Relaxed structures from a DFT study of these cases:
- a Ga dangling bond (backed by three N) with added O near the interface of SiO2 on the polar faces of GaN
- a Ga dangling bond (backed by three N) near the interface of SiO2 on the polar faces of GaN

They can include metastable forms and reference structures, such as a clean host or a free molecule. Learned potentials proposed many of the starting structures, and made any amorphous part.

A periodic cell (Ga79H5N75O74Si33, charge +2, net moment 1 μB), relaxed in r2SCAN:
266
Lattice="11.4786 0 0 -0.4415 11.4701 0 0.483 -0.349 25.1699" pbc="T T T"
N 2.306 8.874 0.427
N 8.478 7.255 0.523
N 4.594 11.149 0.599
N 9.393 4.23 0.715
N 3.247 5.761 0.737
N 0.135 6.503 0.718
N 5.41 8.056 0.689
N 6.286 4.991 0.796
N 10.708 9.594 0.84
N 7.717 10.39 0.838
N 1.878 0.478 0.852
N 10.307 1.217 0.909
N 7.196 1.981 0.876
N 4.117 2.759 0.915
N 1.019 3.495 0.859
Ga 4.067 9.391 1.231
Ga 3.713 0.922 1.335
Ga 8.065 5.496 1.332
Ga 1.888 7.092 1.274
Ga 10.278 7.768 1.267
Ga 7.203 8.594 1.344
Ga 1.027 10.11 1.338
Ga 6.761 0.163 1.38
Ga 8.98 2.472 1.442
Ga 11.141 4.77 1.384
Ga 4.994 6.275 1.434
Ga 0.557 1.732 1.504
Ga 5.883 3.248 1.488
Ga 2.77 4.02 1.452
Ga 9.45 10.92 1.501
N 4.095 9.358 3.227
N 6.752 0.168 3.337
N 3.684 0.939 3.316
N 11.155 4.762 3.337
N 8.07 5.544 3.292
N 1.906 7.083 3.256
N 10.259 7.812 3.254
N 7.189 8.577 3.291
N 1.029 10.104 3.293
N 0.585 1.716 3.422
N 8.952 2.483 3.39
N 5.871 3.247 3.41
N 2.777 4.018 3.377
N 4.988 6.306 3.353
N 9.415 10.882 3.422
Ga 0.128 6.563 3.919
Ga 2.354 8.85 3.946
Ga 1.92 0.418 3.961
Ga 10.287 1.21 4.021
Ga 7.186 1.949 4.003
Ga 4.096 2.722 4.005
Ga 1.009 3.509 4.006
Ga 9.384 4.278 3.982
Ga 6.32 5.04 4.004
Ga 3.215 5.811 3.974
Ga 8.515 7.313 3.96
Ga 5.418 8.099 3.957
Ga 10.745 9.581 3.955
Ga 7.632 10.361 3.979
Ga 4.545 11.126 3.96
N 1.906 0.426 5.912
N 7.167 1.959 5.94
N 1.008 3.503 5.936
N 9.368 4.29 5.927
N 3.227 5.809 5.92
N 0.131 6.565 5.89
N 8.508 7.326 5.918
N 5.429 8.089 5.929
N 2.356 8.861 5.908
N 10.751 9.603 5.907
N 7.627 10.363 5.933
N 4.545 11.132 5.926
N 10.284 1.209 5.963
N 4.085 2.742 5.958
N 6.304 5.05 5.953
Ga 8.932 2.492 6.536
Ga 11.15 4.77 6.53
Ga 1.903 7.078 6.538
Ga 10.275 7.836 6.546
Ga 9.407 10.867 6.539
Ga 6.752 0.174 6.576
Ga 3.657 0.941 6.562
Ga 0.595 1.708 6.556
Ga 5.864 3.26 6.574
Ga 2.758 4.04 6.575
Ga 8.057 5.562 6.613
Ga 4.978 6.313 6.611
Ga 7.192 8.59 6.601
Ga 4.115 9.357 6.589
Ga 1.025 10.128 6.568
N 6.762 0.179 8.536
N 3.655 0.958 8.515
N 0.606 1.697 8.505
N 8.91 2.49 8.459
N 5.856 3.276 8.523
N 2.726 4.067 8.524
N 11.14 4.742 8.466
N 1.909 7.085 8.48
N 10.271 7.851 8.496
N 1.036 10.144 8.538
N 9.421 10.863 8.48
N 8.041 5.569 8.581
N 4.968 6.308 8.592
N 7.206 8.588 8.573
N 4.13 9.355 8.565
Ga 10.267 1.22 9.012
Ga 0.128 6.54 9.02
Ga 4.065 2.778 9.085
Ga 9.372 4.249 9.126
Ga 4.546 11.174 9.146
Ga 1.918 0.448 9.225
Ga 7.168 1.984 9.157
Ga 0.982 3.479 9.171
Ga 5.462 8.068 9.241
Ga 2.337 8.848 9.151
Ga 10.755 9.618 9.171
Ga 7.674 10.384 9.183
Ga 6.278 5.029 9.271
Ga 3.189 5.822 9.251
Ga 8.548 7.336 9.255
N 10.22 1.25 10.886
N 0.121 6.49 10.887
N 3.996 2.845 10.968
N 9.35 4.218 11.045
N 7.119 1.993 11.109
N 0.915 3.425 11.15
N 2.364 8.857 11.113
N 10.807 9.633 11.147
N 7.734 10.409 11.131
N 4.527 11.195 11.123
N 3.135 5.859 11.24
N 1.948 0.473 11.274
N 6.242 5.018 11.285
N 8.596 7.343 11.253
N 5.482 8.089 11.261
Ga 4.128 9.389 11.525
Ga 11.104 4.781 11.629
Ga 6.786 0.197 11.736
Ga 0.429 1.603 11.7
Ga 8.911 2.458 11.707
Ga 10.462 7.807 11.743
Ga 9.524 10.978 11.661
Ga 3.756 1.114 11.762
Ga 5.731 3.177 11.765
Ga 2.677 4.023 11.823
Ga 8.073 5.515 11.796
Ga 1.736 7.123 11.758
Ga 7.284 8.655 11.915
Ga 1.077 10.131 11.898
Ga 4.916 6.315 11.999
O 0.436 7.704 13.107
O 10.987 0.343 13.16
O 4.872 2.035 13.2
H 2.621 3.876 13.342
O 11.098 5.354 13.35
O 6.64 -0.16 13.468
O 8.995 2.006 13.461
O 8.428 5.216 13.519
O 1.442 9.847 13.648
O 7.368 8.928 13.703
O 4.86 6.248 13.813
Si 9.862 0.91 14.27
Si 9.816 5.352 14.331
Si 7.078 10.355 14.424
O 3.103 7.96 14.616
O 8.524 11.093 14.709
Si 4.944 2.391 14.82
O 6.107 3.542 14.872
Si 2.379 9.397 14.88
O 3.579 10.498 14.922
Si 3.909 6.608 15.072
O 9.755 6.714 15.227
O 3.489 2.911 15.296
O 9.945 4.105 15.32
O 2.762 5.453 15.255
O 10.629 1.566 15.524
O 5.34 1.136 15.741
O 6.125 10.239 15.742
O 0.939 3.457 15.766
Si 2.457 4.001 15.916
O 7.439 5.755 15.965
Si 4.713 11.009 15.971
Si 10.88 3.067 16.102
Si 6.816 4.247 16.165
O 1.572 9.356 16.26
Si 8.616 6.841 16.369
O 4.723 6.799 16.498
O 8.257 8.423 16.573
O 7.859 3.195 16.803
O 10.535 9.784 16.83
O 5.606 4.456 17.23
Si 9.046 9.555 17.445
O 2.671 4.135 17.485
Si 0.522 9.46 17.463
O 4.158 10.703 17.459
O 10.351 3.12 17.647
O 8.154 10.897 17.66
Si 5.28 5.943 17.802
O 9.157 6.373 17.828
Si 8.784 3.099 18.141
O 0.523 8.059 18.291
O 0.982 10.662 18.464
O 6.633 6.417 18.611
O 8.484 1.729 18.922
Si 2.797 4.859 18.9
O 4.1 5.827 18.901
Si 4.842 -0.255 18.975
Si 7.987 0.201 18.973
Si 8.153 5.926 19.026
O 9.357 9.069 18.97
O 6.394 0.133 19.07
O 8.342 4.315 19.132
O 3.994 1.113 19.22
O 1.501 5.755 19.241
Si 0.99 7.239 19.607
Si 1.161 -0.193 19.944
O 2.964 3.619 19.906
O 1.549 1.378 20.036
O 3.991 10.025 20.023
Si 3.032 2.037 20.141
O 2.217 8.04 20.293
Si 9.412 10.01 20.297
O 8.099 10.938 20.317
O 10.66 11.034 20.339
O 8.595 6.584 20.438
O 11.232 7.048 20.652
Si 2.815 9.387 20.947
O 1.651 10.515 21.034
Si 9.773 7.316 21.273
O 9.51 8.904 21.458
O 3.663 2.009 21.632
O 5.467 0.072 22.288
O 3.213 9.007 22.497
Si 4.642 1.377 22.686
O 9.681 6.758 22.828
O 5.856 2.287 23.335
O 5.699 8.962 23.388
O 11.13 4.551 23.543
O 1.155 7.598 23.486
O 4.983 4.347 23.606
O 8.457 4.485 23.598
O 2.378 4.97 23.585
O 1.106 1.209 23.74
O 9.747 2.24 23.658
O 6.994 6.541 23.691
O 4.358 6.816 23.746
O 7.769 -0.225 23.81
O 8.267 8.649 23.816
Si 2.246 8.716 23.783
Ga 5.59 10.7 23.8
O 9.899 10.66 23.814
O 3.687 0.862 23.918
Ga 0.813 5.864 23.928
O 1.501 10.167 23.898
Ga 6.729 4.516 24.029
Si 8.586 7.087 23.956
Ga 10.838 0.903 24.102
Si 9.839 3.781 24.065
Si 3.81 5.331 24.127
Si 5.735 7.583 24.101
Si 8.434 10.188 24.236
Si 2.243 0.237 24.268
H 7.701 1.599 25.021
H 1.507 3.099 25.005
H 11.144 9.37 24.993
H 4.663 2.452 25.069

A periodic cell (Ga79H5N75O74Si33, charge +3), relaxed in r2SCAN:
266
Lattice="11.4786 0 0 -0.4415 11.4701 0 0.483 -0.349 25.1699" pbc="T T T"
N 2.326 8.886 0.441
N 8.48 7.245 0.527
N 4.62 11.16 0.615
N 9.407 4.225 0.717
N 3.247 5.775 0.733
N 0.14 6.521 0.733
N 5.432 8.058 0.697
N 6.272 4.93 0.751
N 10.737 9.606 0.842
N 1.918 0.503 0.856
N 10.342 1.225 0.917
N 7.224 1.971 0.903
N 1.036 3.511 0.868
N 7.749 10.4 0.86
N 4.134 2.765 0.969
Ga 4.094 9.392 1.214
Ga 8.041 5.476 1.27
Ga 1.903 7.106 1.264
Ga 10.278 7.778 1.256
Ga 7.222 8.594 1.327
Ga 1.058 10.13 1.318
Ga 6.787 0.159 1.387
Ga 3.745 0.926 1.351
Ga 9.008 2.472 1.436
Ga 2.788 4.04 1.446
Ga 11.147 4.782 1.37
Ga 5.022 6.251 1.375
Ga 0.59 1.744 1.501
Ga 5.907 3.233 1.518
Ga 9.482 10.931 1.501
N 4.122 9.367 3.232
N 3.708 0.939 3.342
N 11.179 4.774 3.343
N 8.089 5.545 3.269
N 5.017 6.307 3.325
N 1.93 7.097 3.264
N 10.284 7.826 3.264
N 7.222 8.586 3.29
N 1.055 10.117 3.296
N 6.786 0.17 3.358
N 0.616 1.724 3.435
N 8.987 2.483 3.4
N 5.902 3.241 3.44
N 2.8 4.029 3.39
N 9.452 10.893 3.436
Ga 3.248 5.827 3.945
Ga 0.155 6.576 3.899
Ga 8.537 7.31 3.933
Ga 5.447 8.101 3.914
Ga 2.383 8.864 3.928
Ga 10.776 9.591 3.946
Ga 1.944 0.424 3.961
Ga 10.321 1.217 4.024
Ga 7.225 1.951 4.002
Ga 4.122 2.726 3.99
Ga 1.031 3.52 3.994
Ga 9.402 4.287 3.954
Ga 6.346 5.047 3.973
Ga 7.67 10.363 3.969
Ga 4.578 11.129 3.95
N 1.931 0.427 5.942
N 1.037 3.51 5.948
N 9.404 4.292 5.921
N 6.34 5.056 5.938
N 3.269 5.828 5.917
N 0.173 6.583 5.905
N 8.543 7.327 5.915
N 5.468 8.105 5.904
N 2.394 8.878 5.921
N 10.791 9.615 5.925
N 7.681 10.372 5.944
N 4.586 11.144 5.931
N 10.329 1.212 5.995
N 7.216 1.972 5.951
N 4.124 2.74 5.955
Ga 6.8 0.185 6.548
Ga 3.693 0.944 6.538
Ga 8.979 2.5 6.53
Ga 5.902 3.269 6.544
Ga 2.805 4.045 6.513
Ga 11.177 4.787 6.493
Ga 1.95 7.096 6.511
Ga 10.303 7.851 6.522
Ga 0.634 1.719 6.558
Ga 8.09 5.558 6.578
Ga 5.034 6.334 6.562
Ga 7.225 8.598 6.566
Ga 4.165 9.368 6.558
Ga 1.06 10.125 6.566
Ga 9.454 10.871 6.551
N 6.817 0.199 8.513
N 3.678 0.952 8.511
N 8.972 2.496 8.481
N 5.892 3.285 8.512
N 2.79 4.068 8.469
N 11.168 4.785 8.456
N 1.978 7.107 8.518
N 10.302 7.869 8.501
N 9.486 10.863 8.536
N 0.658 1.726 8.575
N 8.078 5.554 8.565
N 5.047 6.346 8.558
N 7.237 8.603 8.555
N 4.194 9.382 8.555
N 1.084 10.123 8.608
Ga 0.165 6.582 8.939
Ga 10.305 1.223 9.021
Ga 4.103 2.77 9.042
Ga 7.206 1.999 9.117
Ga 1.041 3.571 9.081
Ga 9.408 4.262 9.109
Ga 3.301 5.802 9.119
Ga 2.448 8.876 9.123
Ga 7.696 10.39 9.14
Ga 4.604 11.199 9.115
Ga 1.966 0.426 9.198
Ga 6.312 5.042 9.235
Ga 8.556 7.329 9.175
Ga 5.497 8.105 9.244
Ga 10.803 9.596 9.231
N 4.03 2.801 10.933
N 0.154 6.576 10.853
N 5.079 -0.113 11.036
N 10.326 1.245 10.952
N 7.191 2.051 11.089
N 0.98 3.622 11.108
N 9.382 4.23 11.069
N 3.32 5.764 11.114
N 7.717 10.414 11.116
N 8.582 7.281 11.166
N 6.237 5.027 11.276
N 5.552 8.119 11.269
N 2.908 9.022 11.258
N 10.804 9.551 11.27
Ga 0.574 1.815 11.399
N 1.929 0.482 11.468
Ga 1.818 6.685 11.53
Ga 11.071 4.866 11.615
Ga 9.461 10.947 11.608
Ga 6.87 0.294 11.731
Ga 8.973 2.46 11.691
Ga 5.759 3.181 11.716
Ga 10.36 7.699 11.723
Ga 3.796 1.103 11.768
Ga 2.803 3.978 11.797
Ga 8.046 5.482 11.772
Ga 7.376 8.606 11.867
Ga 4.69 9.704 11.911
Ga 4.985 6.36 12.021
O 2.441 8.312 12.217
Ga 0.513 10.549 12.494
O 10.765 6.04 13.109
O 4.943 1.981 13.167
O 5.888 10.666 13.209
O 10.767 -0.133 13.297
O 8.8 1.647 13.315
H 2.742 3.918 13.315
O 8.285 5.263 13.536
O 7.464 8.691 13.694
O 4.692 6.435 13.812
O 1.187 9.57 13.808
Si 9.663 0.677 14.276
Si 9.695 5.498 14.262
Si 6.908 10.028 14.412
Si 4.965 2.319 14.793
O 6.04 3.547 14.849
O 10.203 4.082 14.833
O 8.152 11.023 14.756
O 3.418 10.461 14.882
O 2.86 7.878 14.99
Si 2.219 9.356 15.045
O 2.765 5.291 15.243
Si 3.802 6.561 15.168
O 3.506 2.751 15.324
O 10.469 1.506 15.39
O 9.677 6.68 15.351
O 5.439 0.994 15.58
O 0.972 3.24 15.646
O 5.884 9.958 15.655
Si 10.863 3.023 15.878
Si 2.455 3.844 15.924
Si 4.597 10.925 15.933
O 7.331 5.775 15.987
Si 6.744 4.251 16.148
Si 8.494 6.847 16.442
O 1.463 9.602 16.414
O 7.879 3.226 16.649
O 4.665 6.677 16.56
O 8.143 8.431 16.592
O 10.396 9.843 16.828
O 5.571 4.353 17.261
O 10.309 3.212 17.396
O 4.076 10.765 17.438
O 2.565 4.018 17.495
Si 8.92 9.578 17.467
Si 0.357 9.585 17.574
O 7.941 10.857 17.625
Si 5.198 5.82 17.874
O 9.051 6.407 17.885
Si 8.78 3.099 18.007
O 0.418 8.147 18.324
O 0.73 10.801 18.58
O 6.542 6.309 18.683
O 8.506 1.708 18.753
Si 7.875 0.232 18.938
Si 2.641 4.785 18.908
O 3.997 5.682 18.933
Si 4.733 -0.196 18.979
O 8.331 4.26 19.05
O 9.298 9.153 18.985
O 6.28 0.253 19.06
O 1.37 5.761 19.119
Si 8.082 5.867 19.073
O 3.839 1.135 19.223
Si 0.921 7.247 19.582
O 2.715 3.587 19.963
O 3.889 10.049 19.979
Si 1.046 -0.2 20.137
O 2.229 7.955 20.218
Si 3.01 2.043 20.297
O 7.987 10.985 20.286
O 1.556 1.311 20.404
Si 9.299 10.047 20.353
O 8.553 6.503 20.472
O 10.536 11.069 20.542
O 11.177 7.087 20.651
Si 2.773 9.311 20.918
O 1.516 10.318 21.064
Si 9.709 7.301 21.29
O 9.349 8.876 21.447
O 3.936 2.164 21.619
O 5.415 0.08 22.321
O 3.227 8.917 22.436
Si 4.828 1.506 22.77
O 9.653 6.747 22.835
O 5.716 8.992 23.413
O 6.038 2.298 23.523
O 4.937 4.488 23.513
O 1.12 7.674 23.53
O 9.787 2.243 23.649
O 8.396 4.441 23.644
O 11.094 4.601 23.551
O 2.343 5.059 23.582
O 1.148 1.221 23.744
O 6.984 6.579 23.672
O 7.812 -0.217 23.815
O 4.3 6.925 23.805
Si 2.299 8.72 23.773
Ga 5.626 10.731 23.791
O 9.94 10.666 23.832
O 3.733 1.042 23.935
Ga 0.776 5.921 23.93
O 8.316 8.658 23.856
O 1.676 10.227 23.88
Ga 6.638 4.072 23.961
Si 8.54 7.073 23.956
Ga 10.882 0.911 24.099
Si 9.82 3.788 24.056
Si 3.79 5.406 24.104
Si 5.752 7.59 24.092
Si 2.337 0.305 24.262
Si 8.471 10.195 24.252
H 7.697 1.586 25.046
H 1.528 3.115 25.013
H 11.162 9.377 24.994
H 4.684 2.442 25.122

A periodic cell (Ga79H5N75O74Si33, charge +1), relaxed in r2SCAN:
266
Lattice="11.4786 0 0 -0.4415 11.4701 0 0.483 -0.349 25.1699" pbc="T T T"
N 2.308 8.955 0.419
N 8.471 7.318 0.535
N 4.611 11.224 0.596
N 9.388 4.295 0.707
N 6.259 4.995 0.732
N 3.228 5.848 0.726
N 0.119 6.588 0.727
N 5.428 8.122 0.689
N 1.91 0.573 0.831
N 10.729 9.68 0.826
N 7.741 10.46 0.834
N 10.331 1.298 0.906
N 7.209 2.04 0.883
N 1.024 3.588 0.85
N 4.124 2.842 0.955
Ga 4.084 9.458 1.198
Ga 3.741 1.002 1.332
Ga 8.021 5.542 1.267
Ga 1.885 7.175 1.254
Ga 10.268 7.853 1.258
Ga 7.21 8.662 1.329
Ga 1.049 10.205 1.31
Ga 6.778 0.227 1.364
Ga 8.99 2.544 1.426
Ga 2.776 4.114 1.442
Ga 11.129 4.851 1.366
Ga 5.009 6.313 1.366
Ga 0.583 1.821 1.482
Ga 5.895 3.306 1.512
Ga 9.471 11.002 1.488
N 1.914 7.178 3.245
N 4.109 9.445 3.212
N 6.772 0.255 3.332
N 3.7 1.028 3.32
N 11.163 4.856 3.331
N 8.075 5.625 3.265
N 5.003 6.384 3.315
N 10.269 7.908 3.253
N 7.206 8.665 3.283
N 1.041 10.203 3.279
N 0.605 1.818 3.41
N 8.969 2.574 3.383
N 5.889 3.326 3.431
N 2.784 4.115 3.38
N 9.435 10.978 3.417
Ga 1.933 0.518 3.94
Ga 3.232 5.914 3.947
Ga 0.142 6.657 3.898
Ga 8.524 7.391 3.935
Ga 5.431 8.178 3.914
Ga 2.369 8.943 3.918
Ga 10.759 9.673 3.939
Ga 4.564 11.212 3.935
Ga 10.308 1.31 4
Ga 7.212 2.035 3.996
Ga 4.108 2.818 3.989
Ga 1.017 3.612 4
Ga 9.392 4.373 3.965
Ga 6.333 5.131 3.98
Ga 7.649 10.447 3.954
N 1.92 0.541 5.901
N 7.205 2.067 5.939
N 4.113 2.852 5.947
N 1.023 3.621 5.947
N 9.4 4.393 5.928
N 6.328 5.152 5.94
N 3.25 5.928 5.909
N 0.16 6.675 5.882
N 8.531 7.418 5.908
N 5.452 8.187 5.897
N 2.378 8.962 5.893
N 10.766 9.704 5.905
N 7.649 10.463 5.912
N 4.569 11.236 5.908
N 10.311 1.323 5.951
Ga 6.781 0.28 6.543
Ga 3.683 1.052 6.518
Ga 0.612 1.823 6.543
Ga 8.967 2.6 6.539
Ga 2.791 4.155 6.54
Ga 11.171 4.902 6.538
Ga 1.923 7.186 6.535
Ga 10.298 7.926 6.526
Ga 4.144 9.456 6.548
Ga 1.052 10.233 6.521
Ga 9.421 10.987 6.501
Ga 5.896 3.364 6.556
Ga 8.079 5.653 6.597
Ga 5.008 6.418 6.584
Ga 7.211 8.689 6.561
N 9.425 11.01 8.447
N 6.794 0.302 8.497
N 3.682 1.083 8.475
N 0.631 1.841 8.525
N 8.96 2.609 8.479
N 5.9 3.387 8.516
N 2.783 4.2 8.489
N 11.174 4.922 8.501
N 1.941 7.212 8.508
N 10.297 7.945 8.496
N 7.222 8.699 8.54
N 4.168 9.47 8.527
N 1.064 10.262 8.499
N 8.072 5.657 8.575
N 5.015 6.422 8.575
Ga 10.29 1.336 9.036
Ga 4.102 2.902 9.048
Ga 10.751 9.751 9.049
Ga 1.957 0.56 9.136
Ga 7.205 2.091 9.145
Ga 1.034 3.666 9.107
Ga 0.175 6.701 9.102
Ga 2.389 8.993 9.117
Ga 7.68 10.497 9.142
Ga 4.58 11.296 9.076
Ga 9.416 4.368 9.151
Ga 3.249 5.945 9.221
Ga 8.54 7.433 9.191
Ga 5.482 8.183 9.222
Ga 6.313 5.141 9.263
N 4.046 2.96 10.937
N 4.998 -0.12 11.017
N 10.311 1.361 10.959
N 10.767 9.772 10.982
N 7.178 2.088 11.111
N 1.005 3.667 11.084
N 9.43 4.334 11.079
N 0.216 6.752 11.077
N 2.438 9.055 11.1
N 7.723 10.514 11.082
N 3.23 5.987 11.219
N 8.577 7.427 11.199
N 1.974 0.586 11.277
N 6.287 5.124 11.303
N 5.495 8.196 11.26
Ga 0.57 1.862 11.426
Ga 4.229 9.578 11.544
Ga 10.363 8.01 11.55
Ga 6.798 0.291 11.732
Ga 3.803 1.224 11.694
Ga 5.784 3.269 11.718
Ga 11.165 4.949 11.699
Ga 1.942 7.301 11.725
Ga 1.011 10.226 11.729
Ga 9.488 11.06 11.65
Ga 8.966 2.558 11.753
Ga 2.766 4.16 11.808
Ga 8.126 5.592 11.815
Ga 7.292 8.76 11.871
Ga 4.98 6.414 12.034
O 4.927 2.022 13.14
O 10.578 -0.141 13.333
H 2.748 3.958 13.313
O 0.577 9.19 13.281
O 5.914 10.924 13.283
O 8.845 1.861 13.429
O 11.137 5.419 13.442
O 8.45 5.232 13.538
O 1.706 8.311 13.642
O 7.476 8.871 13.676
O 4.778 6.341 13.863
Si 9.604 0.725 14.314
Si 9.829 5.28 14.376
Si 6.862 10.189 14.396
Si 4.903 2.217 14.78
O 3.271 10.243 14.84
O 8.035 11.185 14.918
O 6.043 3.356 15.02
Si 2.346 8.931 15.113
O 3.418 2.643 15.242
O 9.951 3.946 15.265
O 2.849 5.193 15.297
Si 4.034 6.32 15.302
O 9.745 6.549 15.396
O 5.239 0.85 15.548
O 10.523 1.395 15.468
O 3.275 7.73 15.531
O 5.808 9.886 15.604
O 0.916 3.256 15.749
Si 2.445 3.749 15.924
Si 4.477 10.769 15.868
Si 10.842 2.873 16.056
O 7.477 5.411 16.115
O 1.214 9.28 16.152
Si 6.85 3.913 16.324
Si 8.573 6.574 16.505
O 4.936 6.236 16.657
O 8.074 8.12 16.672
O 7.946 2.84 16.809
O 10.288 9.622 16.87
O 3.969 10.604 17.39
O 2.719 3.844 17.486
O 5.761 3.985 17.53
Si 8.822 9.307 17.498
Si 0.297 9.379 17.478
O 10.393 2.884 17.631
O 7.865 10.596 17.688
Si 5.349 5.47 18.046
O 9.157 6.159 17.959
Si 8.847 2.794 18.172
O 0.442 8.007 18.337
O 0.783 10.628 18.411
O 8.516 1.425 18.943
Si 2.68 4.601 18.901
O 6.657 6.037 18.853
Si 4.224 11.14 18.916
Si 7.822 -0.03 19.004
O 1.43 5.62 19.013
O 9.203 8.857 19.009
O 6.225 0.041 19.05
O 3.837 1.046 19.143
O 4.088 5.408 19.05
O 8.439 4.01 19.175
Si 8.218 5.621 19.169
Si 0.986 7.078 19.557
O 2.544 3.396 19.94
O 3.777 9.965 19.951
Si 0.573 11.051 19.984
O 2.328 7.733 20.184
Si 2.99 1.884 20.257
Si 9.283 9.835 20.309
O 7.905 10.676 20.345
O 10.468 10.938 20.278
O 1.597 1.036 20.381
O 8.699 6.293 20.554
O 11.297 6.887 20.688
Si 2.715 9.149 20.874
O 1.328 9.984 20.928
Si 9.835 7.153 21.329
O 9.53 8.74 21.447
O 3.947 2.113 21.54
O 5.325 0.054 22.33
O 3.178 8.859 22.405
Si 4.841 1.523 22.74
O 9.721 6.724 22.915
O 6.077 2.309 23.449
O 5.741 9.036 23.399
O 4.894 4.5 23.541
O 9.769 2.292 23.642
O 8.37 4.466 23.631
O 11.112 4.61 23.559
O 2.326 5.182 23.561
O 1.043 7.771 23.564
O 1.138 1.29 23.728
O 7.012 6.647 23.665
O 7.813 -0.167 23.79
O 4.327 6.973 23.8
O 8.372 8.718 23.807
Si 2.264 8.782 23.76
O 1.734 10.325 23.808
O 9.944 10.735 23.808
Ga 5.628 10.777 23.77
O 3.717 1.182 23.93
Ga 6.607 4.061 23.931
Ga 0.738 5.993 23.927
Si 9.802 3.837 24.049
Si 8.562 7.135 23.964
Ga 10.878 0.977 24.096
Si 3.783 5.47 24.097
Si 5.768 7.641 24.085
Si 2.348 0.396 24.239
Si 8.476 10.254 24.228
H 7.678 1.661 25.025
H 1.514 3.201 24.995
H 11.15 9.439 24.977
H 4.655 2.524 25.107
